Computed values

1. (100)-oriented In₂RhBa surface (Cmcm), outermost layer In2RhBa, subsurface In2RhBa: r2SCAN surface energy σ 0.9 J/m²
2. Na2CuH3 (Cmce), H vacancy, site 8f at 0 0.16 0.95: r²SCAN with HSE06 band edges (remark: further charges may be stable) zero-phonon line for electron capture in charge state +1 1.90 eV, Franck-Condon shift d_FC for capture of an electron by a center of charge +1 0.62 eV, mean energy of the phonons coupled to electron capture by a center of charge +1 57 meV, lower limit of the Huang-Rhys parameter for electron capture at q = +1 10.9, classical electron capture barrier ΔE_b (initial charge +1) 0.65 eV, PL peak position for radiative electron capture by the +1 charge state 1.27 eV
3. PdScGe (P-62m), dilute solid solution of tellurium: r2SCAN (remark: it replaces Ge; with a chemical potential of -1.11 eV for the replaced atom) solution energy relative to the elemental solute -1.10 eV
4. Ni₀.₆₆₇Mn₂.₃₃₃V₂O₈ (Cmce), random mixed crystal: r²SCAN+U mean nearest-neighbour Ni–O distance 2.09 Å, mean nearest-neighbour Mn–O distance 2.16 Å
5. (001)-oriented Hf₃C₂N surface (Immm), outermost layer a half layer of HfN, subsurface HfC: r2SCAN out-of-plane displacement of outer nitrogen atoms (positive away from the slab centre) -0.17 Å, out-of-plane displacement of outer hafnium atoms (positive away from the slab centre) -0.23 Å
6. BaTe₂O₆ (Cmcm), missing oxygen atom (VO), Wyck. 16h, x/a = 0.24, y/b = 0.11, z/c = 0.04: HSE06 (remark: further charges may be stable) trap level E_t − E_v (2+/0) 1.49 eV, trap depth E_c − E_t (2+/0) 1.84 eV, trap level E_t − E_v (0/2−) 2.05 eV, trap depth E_c − E_t (0/2−) 1.28 eV
7. TiHSeBr (R3m): r²SCAN+rVV10 exfoliation energy 21.1 meV/Å^2, E_exfoliation 53 meV atom⁻¹, ΔV_vac across the monolayer 1.06 eV, out-of-plane distance between a layer's outermost nuclei 3.51 Å
8. Fe₂Si (P-3m1), dilute solid solution of tellurium: r2SCAN (remark: it replaces Si) dissolution energy at saturation 3.23 eV, volume change ΔV 10.5 Å³ per solute atom
9. (11-20)-oriented ErO₃H₃ surface (P6₃/m), outermost layer 2 H, subsurface O and O, from the bulk band edges: HSE06 (remark: 4f levels left out) electron affinity (EA) 1.0 eV
10. Y₃KF₁₀ (Fm-3m), potassium self-interstitial (Kᵢ), defect formation energy minimized over growth conditions: r²SCAN with HSE06 band edges formation energy in the +1 charge state with the Fermi level at the valence band maximum -5.34 eV
11. ScHf2Fe3 (P4/mmm), (100) surface, ending in 3 Fe over ScHf2 and, on the other side, ending in ScHf2 over 3 Fe: r2SCAN average surface formation energy 2.96 J/m², mean tensile surface stress τ (in-plane average) 1.1 N/m
12. WMoTe2Se2 (P-6m2), N on Te's site: r²SCAN+rVV10 with HSE06 band edges unpaired electron count at charge 0 1, unpaired electron count at charge -1 0.00
13. GaP, nitrogen-on-phosphorus substitution neighboring a missing gallium atom (NP–VGa): HSE06 (remark: N_P–v_Ga can rearrange into a lower defect) trap level E_t − E_v (0/−) 0.18 eV, trap depth E_c − E_t (0/−) 2.06 eV, trap level E_t − E_v (−/2−) 0.78 eV, trap depth E_c − E_t (−/2−) 1.45 eV, trap level E_t − E_v (2−/3−) 1.03 eV, trap depth E_c − E_t (2−/3−) 1.20 eV
14. (110)-oriented Al₂Y₆O surface (Fm-3m), outermost layer Y₂Al₂O, subsurface 4 Y and, on the other side, outermost layer 4 Y, subsurface Y₂Al₂O: r2SCAN average surface formation energy 1.22 J/m², mean tensile surface stress τ (in-plane average) 1.3 N/m
15. K₃ErSi₃O₁₀H₂ (Pnma), zirconium-on-erbium substitution (ZrEr): HSE06 (remark: further charges may be stable; 4f levels left out) trap level E_t − E_v (+/0) 5.89 eV, trap depth E_c − E_t (+/0) 0.64 eV
16. Ni₂AsS₂ (P6₃/mmc): r²SCAN+rVV10 shortest Ni–S bond length 2.25 Å, shortest Ni–As bond length 2.40 Å
17. Mg3V2O8 (Cmce), (110) surface, ending in O over half a plane of O and MgVO, from the bulk band edges: r2SCAN valence band maximum below the vacuum level 8.2 eV
18. (10-1)-oriented CsLaS₂O₈ surface (P2₁/c), outermost layer Cs (out of CsLaO), subsurface O, O, O, S, LaO (out of CsLaO) and 2 O, from the bulk band edges: r2SCAN electron affinity (EA) 1.2 eV
19. S2I2O11 (P21/c), Cl on O's site, site 4e at 0.08 0.67 0.68: r²SCAN+rVV10 with HSE06 band edges free-to-bound emission linewidth at 300 K (hole capture in charge state 0) 0.63 eV
20. In₅Bi₃S₁₂ (C2/m), interstitial hydrogen atom (Hᵢ): HSE06 (remark: further charges may be stable) trap level E_t − E_v (+/−) 2.05 eV, trap depth E_c − E_t (+/−) 0.04 eV
21. (100)-oriented monoclinic Cr₃Se₄ surface, outermost layer Cr, subsurface Se: r2SCAN atom-projected moment m of the Cr atoms closest to the surface 3.08 Bohr magnetons
22. triclinic NbBiO₄, fluorine-on-oxygen substitution (FO), on the 2i (0.46, 0.17, 0.86) site: r²SCAN with HSE06 band edges (remark: further charges may be stable) unpaired electron count at charge +1 0.00, unpaired electron count at charge 0 1
23. GaSr₂BaO₄F (I4/mcm), missing gallium atom (VGa): r²SCAN with HSE06 band edges zero-phonon line for electron capture in charge state -2 3.07 eV, Franck-Condon shift d_FC for capture of an electron by a center of charge -2 1.12 eV, mean energy of the phonons coupled to electron capture by a center of charge -2 44 meV, lower limit of the Huang-Rhys parameter for electron capture at q = -2 25.5, classical electron capture barrier ΔE_b (initial charge -2) 0.85 eV, PL peak position for radiative electron capture by the -2 charge state 1.95 eV
24. ScInSe2 (R3m), interstitial Se, in the growth that favours it most: r²SCAN+rVV10 with HSE06 band edges (remark: further charges may be stable) ΔH_f (E_F = E_VBM + E_g/2) 1.40 eV